Simulation summary

PBEsol predicts that the (100) surface of Sr2Ca2SiGe (space group Pmn21) (9.8 Å film) has a mean distance to the closest neighbouring atom of 2.990 Å, an extent of the slab's atomic coordinates along the surface normal of 7.909 Å and a shortest interatomic contact of 2.856 Å.
PBEsol predicts that monoclinic Sn2Sb2SeTe4(010) surface (space group No. 8) (slab thickness = 12.2 Å) has a mean distance to the closest neighbouring atom of 2.839 Å, an extent of the slab's atomic coordinates along the surface normal of 9.999 Å and a shortest interatomic contact of 2.695 Å.
PBE predicts that a (010)-oriented surface of orthorhombic titanium ruthenium oxide (TiRuO4) (space group No. 65) (slab thickness = 10.0 Å) has a mean distance to the closest neighbouring atom of 1.922 Å, an extent of the slab's atomic coordinates along the surface normal of 9.205 Å and a shortest interatomic contact of 1.822 Å.
PBEsol predicts that a (001)-oriented surface of tetragonal sodium magnesium arsenide (NaMgAs) (space group No. 129) (slab thickness = 14.2 Å) has a mean distance to the closest neighbouring atom of 2.823 Å, an extent of the slab's atomic coordinates along the surface normal of 12.10 Å and a shortest interatomic contact of 2.681 Å.
r2SCAN predicts that trigonal In6SbAs2P3(10-10) surface (space group No. 157) (slab thickness = 19.5 Å) has a mean distance to the closest neighbouring atom of 2.584 Å, an extent of the slab's atomic coordinates along the surface normal of 17.87 Å and a shortest interatomic contact of 2.491 Å.
PBE+D3(BJ) predicts that a two-dimensional crystal of trigonal indium gallium selenide (InGaSe2) (space group No. 164) (4-layer stack) has a mean distance to the closest neighbouring atom of 2.572 Å, a vertical distance between the top and bottom atoms of 29.80 Å and an average layer-to-layer distance of 8.187 Å.
PBEsol gives the (10-10) surface of ScCuSi (space group P-62m) (5.5 Å film) a mean distance to the closest neighbouring atom of 2.517 Å, an extent of the slab's atomic coordinates along the surface normal of 4.571 Å and a shortest interatomic contact of 2.428 Å.
PBEsol gives rhombohedral Au-In-Sn-Bi compound Au2InSnBi2(11-20) surface (space group No. 160) (slab thickness = 7.1 Å) a mean distance to the closest neighbouring atom of 2.844 Å, an extent of the slab's atomic coordinates along the surface normal of 4.916 Å and a shortest interatomic contact of 2.736 Å.
PBEsol predicts that eta-TiNi3(0001) surface (space group No. 194) (slab thickness = 18.5 Å) has a mean distance to the closest neighbouring atom of 2.457 Å, an extent of the slab's atomic coordinates along the surface normal of 16.35 Å and a shortest interatomic contact of 2.407 Å.
PBE predicts that the (11-20) surface of ZrTaCN (space group R3m) (9.6 Å film) has a mean distance to the closest neighbouring atom of 2.157 Å, an extent of the slab's atomic coordinates along the surface normal of 8.051 Å and a shortest interatomic contact of 2.064 Å.
PBE gives orthorhombic Ni2GeSi(010) surface (space group No. 26) (slab thickness = 17.2 Å) a mean distance to the closest neighbouring atom of 2.308 Å, an extent of the slab's atomic coordinates along the surface normal of 15.71 Å and a shortest interatomic contact of 2.230 Å.
PBE predicts that rhombohedral Nb-Mn compound NbMn(10-10) surface (space group No. 166) (slab thickness = 4.3 Å) (remark: doubtful) has a mean distance to the closest neighbouring atom of 2.370 Å, an extent of the slab's atomic coordinates along the surface normal of 3.941 Å and a shortest interatomic contact of 2.305 Å.